CoC8O4F4·4H2O (P-1), (011) surface, F termination above H, from the bulk band edges; r2SCAN+U+rVV10; ionization energy: 6.49 eV